Simulation summary

RPBE on r²SCAN+rVV10 geometries run on ferroelectric orthorhombic (Pca2_1) Hf₀.₅Zr₀.₅O₂(111) sandwiched between short-circuited Ir(111) electrodes, 6 cation planes thick, ordered alloy, fcc Ir strained to fit the film, abrupt single-domain model, polarization counted from cubic fluorite, with 1/2 O added for each outermost cation at its top interface (remark: not checked against measurements) finished: change in mean electron barrier of both interfaces on polarization reversal (Pup − P_down) = -0.17 eV, energy difference between polarization states (up minus down) = -0.42 J/m^2